Q: What does WC give for LiCu2TaSe3S (Cm, No. 8)?
A: The E_f is -0.64 eV atom⁻¹.

Q: What does HSE06 hybrid DFT give for Ag2In2Sn intermetallic (P4/mbm, No. 127) (remark: doubtful: it includes the strain energy of another functional's geometry)?
A: The E_f is 0.07 eV atom⁻¹.

Q: What does r2SCAN meta-GGA give for Zr10Ga2CdIn3 intermetallic (Fmm2, No. 42)?
A: The E_f is -0.40 eV atom⁻¹.

Q: What does TPSS give for ordered Nb0.5Ta1.5C (C2/m, No. 12) (remark: doubtful: it includes the strain energy of another functional's geometry)?
A: The E_f is -0.65 eV atom⁻¹.

Q: What does HSE06 hybrid DFT give for CsTiTe2 (C2/c)?
A: The E_f is -1.10 eV atom⁻¹.

Q: What does DFT-LDA give for Ca2CdSbBr3 (P4/mmm, No. 123)?
A: The E_f is -1.51 eV atom⁻¹.

Q: What does SCAN give for a sheet of InSbGeTe4 (R3m, No. 160) (1 layer) (remark: doubtful: it includes the strain energy of another functional's geometry)?
A: The E_f is -0.14 eV atom⁻¹.

Task: estimate the r2SCAN+D3(BJ)-ATM result for potassium gold silver oxide (K2AuAgO4) (Amm2, No. 38) (remark: doubtful: it includes the strain energy of another functional's geometry).
Answer: E_f -0.85 eV atom⁻¹

Task: estimate the rev-vdW-DF2 result for LuCl2Br (C2/m, No. 12).
Answer: E_f -2.30 eV atom⁻¹

Q: What does WC give for ilmenite-type MgGeO3 (remark: doubtful: it includes the strain energy of another functional's geometry)?
A: The E_f is -2.16 eV atom⁻¹.
As measured, MgGeO3 (phase not stated) has a formation enthalpy of -1208.3 kJ/mol, or -2.5046 eV/atom (298 K).

Q: What does DFT (PBEsol) give for zirconium iron boride (ZrFe3B2) (P6/mmm, No. 191)?
A: The E_f is -0.54 eV atom⁻¹.

Q: What does optB88-vdW give for PtAg3 intermetallic (Pm-3m, No. 221) (remark: doubtful: it includes the strain energy of another functional's geometry)?
A: The E_f is 0.01 eV atom⁻¹.

Task: estimate the DFT (PBEsol) result for Ta4Pt4Si3Ge (Cm, No. 8).
Answer: E_f -0.54 eV atom⁻¹

Task: estimate the r2SCAN+rVV10 result for Co2Pt3Ni intermetallic (P-3m1, No. 164).
Answer: E_f -0.09 eV atom⁻¹

Task: estimate the HSE06 hybrid DFT result for magnesium lutetium titanium oxide (MgLu2TiO6) (P21/c, No. 14).
Answer: E_f -3.40 eV atom⁻¹

Q: What does r2SCAN+D3(BJ) give for a sheet of ruthenium selenide (RuSe2) (C2/m, No. 12) (1 layer)?
A: The E_f is -0.32 eV atom⁻¹.

Task: estimate the r2SCAN meta-GGA result for Y4ZnAl3 intermetallic (P4/mmm, No. 123).
Answer: E_f -0.45 eV atom⁻¹

Task: estimate the r2SCAN meta-GGA result for Ag2ZnAsSe4 (I-4, No. 82).
Answer: E_f -0.22 eV atom⁻¹

Task: estimate the DFT (PBEsol) result for cadmium niobium oxide (CdNb2O6) (C2/m, No. 12).
Answer: E_f -2.44 eV atom⁻¹

Task: estimate the r2SCAN+rVV10 result for NbNi2Al5 intermetallic (I4/mmm, No. 139) (remark: doubtful: it includes the strain energy of another functional's geometry).
Answer: E_f -0.55 eV atom⁻¹

Task: estimate the r2SCAN+SOC result for platinum boride (Pt4B) (R-3m, No. 166) (remark: doubtful: it includes the strain energy of another functional's geometry).
Answer: E_f -0.14 eV atom⁻¹

Task: estimate the DFT (PBEsol) result for barium platinum silicide (Ba2PtSi) (R3m, No. 160).
Answer: E_f -0.70 eV atom⁻¹

Task: estimate the PET-MAD-S 1.6 (machine-learned potential) result for CdZn3S2Te2 (P3m1, No. 156).
Answer: E_f -0.71 eV atom⁻¹

Q: What does SevenNet-l3i5 (machine-learned potential) give for MgCd2ZnO4 (Cm)?
A: The E_f is -1.49 eV atom⁻¹.

Task: estimate the r2SCAN+D3(BJ) result for CdGaSbTe (R3m, No. 160) (remark: doubtful: it includes the strain energy of another functional's geometry).
Answer: E_f -0.32 eV atom⁻¹

Task: estimate the DFT (PBEsol) result for Sr2AgGe2 (C2/m).
Answer: E_f -0.55 eV atom⁻¹

Task: estimate the HSE06 hybrid DFT result for titanium nickel silicide (TiNi2Si6) (P-3m1, No. 164) (remark: doubtful: it includes the strain energy of another functional's geometry).
Answer: E_f -0.34 eV atom⁻¹

Task: estimate the HSE06 hybrid DFT result for titanium tungsten nitride (TiW3N4) (Imm2, No. 44) (remark: doubtful: it includes the strain energy of another functional's geometry).
Answer: E_f -0.60 eV atom⁻¹

Q: What does DFT (PBEsol) give for lanthanum manganese rhodium boride (La2Mn2Rh3B4) (Fmmm, No. 69)?
A: The E_f is -0.55 eV atom⁻¹.

Q: What does r2SCAN+D3(BJ) give for ZrTaNb4W2S16 (Amm2)?
A: The E_f is -1.21 eV atom⁻¹.

Task: estimate the DFT (PBEsol) result for zirconium gallium boride (Zr4GaB) (P4/mcc, No. 124).
Answer: E_f -0.42 eV atom⁻¹

Task: estimate the r2SCAN+D4 result for SrAg5In intermetallic (I-4m2, No. 119).
Answer: E_f -0.19 eV atom⁻¹